Calculated properties

Formula  Space group  Case  Theory  Conduction-electron plasma energy [eV]
Ca2Mg3Al  P63/mmc  -  r2SCAN, from the optical spectrum  3.37
cubic PtAlGe  F-43m  -  r2SCAN, from the optical spectrum  6.89
orthorhombic Cu₃Te₂Se  Pmmn  -  r2SCAN+rVV10, from the optical spectrum  2.91
trigonal AcAlI  P-3m1  -  r2SCAN, from the optical spectrum  2.31
TiTa2  I4/mmm  wavelength: 633, thickness: 10  PBE, from the optical spectrum  6.30
Sc₂PbC MAX phase  -  -  r2SCAN+rVV10, from the optical spectrum  4.62
Pd2GaAl  Fm-3m  -  r2SCAN, from the optical spectrum  8.16
CaMoO3  Pnma  -  r2SCAN, from the optical spectrum  2.34
orthorhombic MgGe₂  Cmcm  -  r2SCAN, from the optical spectrum  7.63
cubic Th₂C  Fd-3m  -  r2SCAN, from the optical spectrum  3.48
tetragonal SrCaTl₄In₂  I4/mmm  -  r2SCAN, from the optical spectrum  7.10
triclinic Sr₂C₇P  P-1  wavelength: 633, thickness: 10  r2SCAN, from the optical spectrum  3.60
hexagonal BaMo₂N₄  P6₃22  wavelength: 555, thickness: 200  PBEsol, from the optical spectrum  1.91
orthorhombic BaTe₃ (barium tritelluride)  Cmcm  -  r2SCAN, from the optical spectrum  5.60
cubic Pt₄Zn₃Ge₃Si₂  P-43m  -  r2SCAN, from the optical spectrum  5.94
cubic LuPd₂Cd  Fm-3m  -  r2SCAN, from the optical spectrum  7.01